Calculated properties

Formula  Space group  Theory  Shear modulus G [GPa]  Elastic modulus [GPa]  lab value
LiIn₃As₂Se₂  P4̄m2  r2SCAN+rVV10  21  54  -
Ca₂YTe₃  P4/nmm  r2SCAN+rVV10  29  74  -
Y₅N₃F₄  I4/mmm  r2SCAN+D4  90  225  -
Hf2TcB2  P4/mbm  r²SCAN  173  415  -
Be3GeP2Te2  P-4m2  r2SCAN+rVV10  55  132  -
Er₃AsSeS  Imm2  r2SCAN+rVV10  57  143  -
CuSi₂N₃  Cmc2₁  r2SCAN+rVV10  112  281  -
WRe₂C₂  P6₃/mmc  r²SCAN  282  690  -
YAgOTe  P4/nmm  r²SCAN  37  97  -
MnO  I4̄m2  r²SCAN  25  71  MnO (Fm-3m): Young's modulus 176 GPa (polycrystal, 298 K); MnO (cubic, Fm-3m): shear modulus 66 GPa (polycrystal, 293 K)
Gd₂CF₂  P3̄m1  r²SCAN  68  170  -
MgHfTe₂Br₂  P3̄m1  r2SCAN+D4  13  32  -
InGa3O6  Cm  r²SCAN  56  141  -
Y₂S₃  P4̄m2  r²SCAN  48  122  -
ordered Zr₀.₅Ti₀.₅N  R3̄m  r2SCAN+rVV10  171  425  -
TmCuAsO  P4/nmm  r²SCAN  37  98  -
HfMo3O8  P3m1  r²SCAN  115  290  -
In₃O₂  R3̄m  r²SCAN  24.6  65.1  -
Be₂Si₂C₃  I4̄m2  r²SCAN  218  493  -
Zr₉O₂N₄  P3̄c1  r²SCAN  119  299  -
T2-MgAl₂C₂  P3̄m1  r²SCAN  101  245  -
SiS₂  I4̄3m  r²SCAN  15  36  -
MnIr₈  I4/mmm  r²SCAN  211  522  -
TlCl₃  Fddd  r²SCAN  5  12  -